## C₁₀H₁₆Ag₂I₄N₄ (space group P-1, no. 2)
r2SCAN+rVV10 results
bulk over shear modulus: 2.50
longitudinal sound speed: 2.56 km/s
transverse sound speed: 1.31 km/s
mean sound speed: 1.46 km/s
Debye temperature: 184 K
minimum lattice thermal conductivity: 0.52 W/(m K)